Computed values

Formula; Symmetry; Functional; Result
ordered Mg0.5Zn0.5Te; No. 115; Boltzmann equation in r²SCAN; "off-diagonal share of the lattice thermal conductivity at room temperature from r2SCAN Boltzmann transport 0.36 %; lattice thermal conductivity anisotropy ratio κ_max/κ_min at room temperature (BTE, r2SCAN) 1.18; lattice thermal conductivity along the least conductive direction at room temperature (r2SCAN) 10.6 W/(m K); mean ratio of phonon line width to phonon frequency at room temperature (DFT-BTE, r2SCAN) 0.85 %; BTE-calculated mean phonon thermal conductivity κph at room temperature using the r²SCAN functional 11.89 W/(m K)"
Sr2Bi2Te5(0001) surface; No. 164; r²SCAN+rVV10; E_vac − E_VBM 5.98 eV